DFT results

HfGeO4 (space group I41/a)
functional: r²SCAN, without spin-orbit coupling, over all directions
mean electron mass: 0.89 electron masses

orthorhombic Mg2GaPN4 (space group Pmn2_1, #31)
functional: r²SCAN+rVV10
mean electron mass: 0.33 electron masses

orthorhombic scandium aluminum nitride ScAlN2 (space group Pmc2_1, #26)
functional: HSE06 with spin-orbit coupling where it matters, over all directions
mean electron mass: 0.85 electron masses

calcium ferrite-type strontium indium oxide, carriers: electrons
functional: HSE06 with spin-orbit coupling where it matters, over all directions
mean electron mass: 0.28 electron masses

tetragonal MgAl2GeN4 (space group I-42m, #121)
functional: HSE06 with spin-orbit coupling where it matters, over all directions
mean electron mass: 0.42 electron masses

β-sodium metagallate
functional: r²SCAN+rVV10
mean electron mass: 0.37 electron masses

wurtzite-stannite Li2CdGeS4
functional: DFT (r2SCAN)
mean electron mass: 0.31 electron masses

Sr2Si5N8 (space group Pmn21)
functional: HSE06 with spin-orbit coupling where it matters, over all directions
mean electron mass: 0.79 electron masses

cubic PMW
functional: HSE06 with spin-orbit coupling where it matters, over all directions
mean electron mass: 0.72 electron masses

Sr2AuSb (space group Fm-3m)
functional: r²SCAN, without spin-orbit coupling
mean electron mass: 0.19 electron masses

Mg2GaSbN4 (space group Pmn21)
functional: DFT (r2SCAN)
mean electron mass: 0.21 electron masses

chalcopyrite magnesium silicon arsenide, carriers: electrons
functional: HSE06 with spin-orbit coupling where it matters, over all directions
mean electron mass: 0.35 electron masses

monoclinic cadmium manganese iodide CdMnI4 (space group C2/m, #12)
functional: r²SCAN+rVV10
mean electron mass: 0.60 electron masses

monoclinic strontium titanium tin oxide Sr4TiSn5O16 (space group Cm, #8), carriers: electrons
functional: HSE06 with spin-orbit coupling where it matters, over all directions
mean electron mass: 0.46 electron masses

orthorhombic rubidium yttrium cadmium sulfide RbYCdS3 (space group Cmcm, #63)
functional: r²SCAN+rVV10, without spin-orbit coupling, over all directions
mean electron mass: 0.61 electron masses

triclinic lanthanum silver oxide La4AgO7 (space group P-1, #2), carriers: electrons
functional: HSE06 with spin-orbit coupling where it matters, over all directions
remark: without spin-orbit coupling
mean electron mass: 1.55 electron masses